{"formula": "otherwise H-terminated Si(001)-(2×1)", "case": "reaction SiHCl3(g) → SiHCl2* + Cl* (dissociative adsorption) at neighbouring atoms of two dimers in one row (bare Si and bare Si), slab model with a 2.36 nm² lateral cell", "xc": "rev-vdW-DF2//r2SCAN+rVV10", "remark": "not checked against measurements", "adsorption energy before reaction (negative if bound) [eV]": -0.42, "reaction energy (from the separated reactants to the product) [eV]": -2.59}
{"formula": "amorphous phase of InGaZnO4 (270 K/ps quench)", "case": "O atom (bonded to 1 In and 2 Ga; to 2 In and 2 Ga without the defect; 2.45 Å from the defect) at interstitial H (charge -1; as a hydroxyl; nearest metals Zn at 2.4 Å, Ga at 2.4 Å, Ga at 2.8 Å, Ga at 3.4 Å and Ga at 3.6 Å)", "xc": "HSE06 on r2SCAN geometries", "remark": "such values missed their lab check; a learned potential made the glass; metals trap two of the electrons, and in HSE06 such forms are almost never as stable as charge +1; includes a lasting rearrangement of the glass", "quadrupole coupling C_Q of ¹⁷O [MHz]": 4.04}
{"formula": "isolated slab with 3 metal-atom layers built from bulk P21/c ZrO2 in the (111) orientation", "case": "H2O uptake: 4 per 49 Å² per face", "xc": "HSE06 on r2SCAN+rVV10 geometries", "remark": "not checked against measurements; sensitive to the arrangement of H; the k-mesh can miss a band edge", "electron affinity (from the bulk band edge, mean of both faces) [eV]": 1.87}
{"formula": "SF6 adsorbed on bare NiAl(110)", "case": "coverage 1.08 per nm², reacted: split into SF3 (on Ni) and 3 × F (on Al), 3 S-F bonds opened", "xc": "vdW-DF2", "remark": "the same calculation in r2SCAN+rVV10 missed its lab check; other products may be lower", "reactive adsorption energy from the gas (negative if exothermic) [eV]": -5.74}
{"formula": "gaseous SrS", "case": "name: strontium monosulfide", "xc": "ωB97M-V without VV10//ωB97X-D3(BJ)", "dipole moment [D]": 11.76}
{"formula": "AlSb", "sg": "F-43m", "case": "Zn on Al's site", "xc": "DFT-HSE06", "remark": "not checked against measurements", "highest stable charge [e]": 0.00, "lowest stable charge [e]": -1}
{"formula": "2H-WSe2", "sg": "P63/mmc", "case": "Mg on W's site, in the growth that favours it most, with chemical potentials relative to the elements of -2.88 eV for Mg and -1.7 eV for W", "xc": "r2SCAN+rVV10 with HSE06 band edges", "remark": "an unsure finite-size correction; not checked against measurements", "formation energy with Fermi level at valence band top (charge -4) [eV]": 8.46}
{"formula": "gas-phase dissociative ionization e⁻ + tBuI → tBu⁺ + I + 2 e⁻", "case": "parent molecule: tert-butyl iodide", "xc": "B2GP-PLYP-D3(BJ)//ωB97X-D3(BJ)", "remark": "this method's mean absolute error is over its lab check's limit", "thermochemical threshold energy at 0 K [eV]": 8.97}
{"formula": "splitting of adsorbed SiHI into adsorbed SiH and one iodine adatom on the silicon-terminated (10-11) plane of hexagonal MoSi2", "xc": "RPBE//rev-vdW-DF2", "remark": "the surface itself rearranges", "activation barrier from the adsorbed reactant [eV]": 0.28}
{"formula": "the gas-phase dissociative ionization e⁻ + TaCl3(NEtMe) → TaCl3 + NEtMe⁺ (rearranged) + 2 e⁻", "xc": "B2GP-PLYP-D3(BJ)//ωB97X-D3(BJ)", "remark": "not checked against measurements; a ground state's spin is unsure", "thermochemical threshold energy at 0 K [eV]": 9.17}
{"formula": "amorphous HfO2 with 6.7 OH per 100 Å² of surface", "case": "(1,3-cyclohexadiene)(p-cymene)ruthenium adsorbed, 1.19 nm² of surface per supercell", "xc": "r2SCAN+rVV10", "remark": "one patch of a glass that a learned potential made", "change in the cell's dipole moment on adsorption (positive if its positive end points outward) [e Å]": 0.06, "zero-point correction to the adsorption energy [eV]": 0.02, "harmonic entropy of adsorption (250 °C, 1 bar) [J/(mol K)]": -205}
{"formula": "an isolated pair of neutral Xe and La atoms", "case": "lowest electronic state found, relative to the separate atoms", "xc": "scalar-relativistic MP2", "remark": "not checked against measurements", "interaction energy (1.8 Å apart) [eV]": 25.14, "interaction energy (2 Å apart) [eV]": 12.94, "interaction energy (2.2 Å apart) [eV]": 6.751, "interaction energy (2.4 Å apart) [eV]": 3.519, "interaction energy (2.6 Å apart) [eV]": 1.746, "interaction energy (2.8 Å apart) [eV]": 0.857}
{"formula": "Si–O bond cleavage in SiF3-OSiF3 (a cluster model of SiO2) by HF2⁻ in aqueous solution", "case": "3 added explicit waters, c(etchant) = 1 mol/L, along the associative path", "xc": "r2SCAN-D4/SMD//B3LYP-D4", "remark": "this method missed its lab check; the change with temperature is unreliable; rough, as its top isn't a saddle; a lower path may exist", "log10 of the Eyring rate per bond in s⁻¹ (80 °C, 1 mol/L of etchant)": 3.7}
{"formula": "clean W(110) surface", "case": "reaction C7H5O* + H2 → benzaldehyde + H* at a full inhibitor layer of benzaldehyde (bound by benzaldehyde → C7H5O* + ½ H2; 2.0 per nm²), surface cell area 1.48 nm², p = 10 Pa", "xc": "transition-state theory on r2SCAN+rVV10", "remark": "this method missed its lab check on layers' densities and losses; a lower path may exist; with estimated vibrations", "log10 of the prefactor of the reaction from the adsorbed state in s⁻¹ (250 °C)": 10.9, "log10 of the rate constant of the reaction from the adsorbed state in s⁻¹ (250 °C)": 5.3}
{"formula": "w-GaN:Gd with Gd at 16.7% of cation sites", "case": "(0001)-oriented film at -2% biaxial strain, single Ga40Gd8N48 special quasirandom structure, lowest unconstrained polarization-switching path found for 48 formula units", "xc": "DFT-PBEsol", "remark": "not checked against measurements", "switching barrier [meV per formula unit]": 90.9}
{"formula": "one Sb atom filling a single Si vacancy in the top atomic layer of the Si-terminated (10-12) facet of TaSi2", "xc": "r2SCAN+rVV10 on rescaled rev-vdW-DF2 geometries", "remark": "the same calculation in rev-vdW-DF2 missed its lab check on pure metals", "substitution energy (Sb taken from gaseous SbH3 minus 3/2 H2, Si returned to solid Si) [eV]": -1.97, "segregation energy (from the like site 4.2 Å deep, negative if this site is favored) [eV]": -2.32}
{"formula": "CsCl-type HgCa", "experimental value": "a = 3.75 Å (cubic)", "xc": "DFT-PBEsol", "lattice constant a [Å]": 3.720}
{"formula": "amorphous SiO2 with 4.1 OH per 100 Å² of surface", "case": "MoO2Cl2 adsorbed on a full inhibitor layer of HCOOH (bound by HCOOH + OH* → CHO2* + H2O; 4.1 per nm²), less one molecule per cell,, surface cell area 1.45 nm², p = 10 Pa", "xc": "transition-state theory on ωB97M-V//r2SCAN+rVV10", "remark": "not checked against measurements; one patch of a glass that a learned potential made; the slab has a lower form; with estimated vibrations", "log10 of the equilibrium fractional coverage by the intact molecule, ignoring reactions (400 °C)": -6.0}
{"formula": "pristine AlN(10-10)", "case": "intact adsorbed AlMe3, surface coverage 1.08 nm⁻²", "xc": "r2SCAN on r2SCAN+rVV10 geometries", "remark": "at best metastable, as a reacted form is lower", "shift of the vacuum level by the adsorbate (relative to the adsorbate-free surface) [eV]": 0.20}
{"formula": "CF adsorbed on Ru(0001) with an C precoverage of 3.9 nm⁻²", "case": "slab area 1.02 × 10⁻¹⁴ cm² per cell", "xc": "RPBE//rev-vdW-DF2", "remark": "the same calculation in rev-vdW-DF2 missed its lab check on clean surfaces; the search may have missed a lower arrangement of the layer", "formation energy (against CH4(g), HF(g) and H2(g)) [eV]": 2.05, "change in adsorption energy from the clean surface (positive if weaker) [eV]": 0.48}
{"formula": "TiH + F⁻ channel of DEA to gaseous TiHF", "xc": "B2GP-PLYP-D3(BJ)//ωB97X-D3(BJ)", "remark": "not checked against measurements", "thermochemical threshold energy at 0 K [eV]": 3.00}
{"formula": "Co/Si-terminated CoSi2(110) with one Si atom 3.8 Å below the surface replaced by Cl", "xc": "BEEF-vdW on rescaled rev-vdW-DF2 geometries", "remark": "the same calculation in rev-vdW-DF2 missed its lab check on pure metals", "substitution energy (Cl taken from gaseous HCl minus ½ H2, Si returned to solid Si) [eV]": 3.33}
{"formula": "clean silicon (100) with p(2×2) buckled dimers versus amorphous SiO2 with OH groups at a density of 4.1 nm⁻²", "case": "initial uptake of Ge2H6 with no inhibitor, under 10 Pa of precursor", "xc": "transition-state theory on optB88-vdW//r2SCAN+rVV10 (no better than guessing on published processes)", "remark": "r2SCAN+rVV10 missed its lab check on sticking probabilities; first steps on ideal surfaces, not a film's selectivity; one patch of a glass that a learned potential made; the limits are for a further step that takes 1 s or no time; the slab has a lower form; this approach missed its lab check on selectivity", "lower limit of log10 of the uptake rate on bare Si over that on SiO2 (600 °C)": 7.6, "upper limit of log10 of the uptake rate on bare Si over that on SiO2 (600 °C)": 9.5}
{"formula": "BAs", "sg": "F-43m", "case": "perfect screw dislocation, b = 1/2⟨110⟩, line direction ⟨110⟩, lowest-energy core found, periodic dislocation dipole, core separation 17 Å", "xc": "HSE06 on r2SCAN geometries", "remark": "not checked against measurements; a split core, whose energy depends on the cell; the lowest core is split in two, so its energy depends on the cell", "line energy (core and elastic parts) [eV/Å]": 1.399}